Li4GeRuO6 [C2], 99Ru Mössbauer spectrum by r2SCAN meta-GGA -> chemical isomer shift of Ru relative to ruthenium metal -0.24 mm/s, Mössbauer quadrupole coupling of ruthenium -1.51 mm/s, Vzz at the Ru nucleus -19.5 ×10²¹ V/m², asymmetry parameter η of the Ru EFG tensor 0.05
La₂Ru₂Ga [C2/c], 99Ru Mössbauer spectroscopy by r2SCAN meta-GGA -> chemical isomer shift of Ru relative to ruthenium metal -0.11 mm/s, Mössbauer quadrupole coupling of ruthenium -0.93 mm/s, Vzz at the Ru nucleus -12.0 ×10²¹ V/m², asymmetry parameter η of the Ru EFG tensor 0.76
Fr₃Ru₂O₈ [R3̄m], 99Ru Mössbauer spectroscopy by r2SCAN meta-GGA -> chemical isomer shift of Ru relative to ruthenium metal 0.60 mm/s, Mössbauer quadrupole coupling of ruthenium 0.49 mm/s, Vzz at the Ru nucleus 6.38 ×10²¹ V/m², asymmetry parameter η of the Ru EFG tensor 0.00
MgCoRu2C [P4/mmm], 99Ru Mössbauer spectrum by r2SCAN meta-GGA -> chemical isomer shift of Ru relative to ruthenium metal -0.36 mm/s, Mössbauer quadrupole coupling of ruthenium 0.76 mm/s, Vzz at the Ru nucleus 9.81 ×10²¹ V/m², asymmetry parameter η of the Ru EFG tensor 0.74
Ag₃Ru(NH₃)₆(CN)₆·2H₂O [P1̄], 99Ru Mössbauer spectroscopy by r²SCAN+rVV10 -> chemical isomer shift of Ru relative to ruthenium metal -0.39 mm/s, Mössbauer quadrupole coupling of ruthenium 1.57 mm/s, Vzz at the Ru nucleus 20.3 ×10²¹ V/m², asymmetry parameter η of the Ru EFG tensor 0.86
TiCrRuGa [F4̄3m], 99Ru Mössbauer spectroscopy by r2SCAN meta-GGA -> chemical isomer shift of Ru relative to ruthenium metal -0.28 mm/s, Mössbauer quadrupole coupling of ruthenium 0.00 mm/s
Mg₃Ru₂RhSn₃ [P6̄2m], 99Ru Mössbauer spectroscopy by r2SCAN meta-GGA -> chemical isomer shift of Ru relative to ruthenium metal -0.64 mm/s, Mössbauer quadrupole coupling of ruthenium 0.41 mm/s, Vzz at the Ru nucleus 5.29 ×10²¹ V/m², asymmetry parameter η of the Ru EFG tensor 0.00
Sc₂RuC₂ [P4/mbm], 99Ru Mössbauer spectroscopy by r2SCAN meta-GGA -> chemical isomer shift of Ru relative to ruthenium metal -0.23 mm/s, Mössbauer quadrupole coupling of ruthenium -0.04 mm/s